CaIrB (space group P-6m2) | r²SCAN+rVV10 | density of states N(E) averaged over approximately E<sub>F</sub> ± 0.2 eV 0.333 states/eV per atom | mean Fermi velocity ⟨v<sub>F</sub>⟩ 5.768 10⁵ m/s
cubic RhGa (space group Pm-3m), lattice fixed to that of CoGa | TM | density of states N(E) averaged over approximately E<sub>F</sub> ± 0.2 eV 0.285 states/eV per atom | mean Fermi velocity ⟨v<sub>F</sub>⟩ 5.676 10⁵ m/s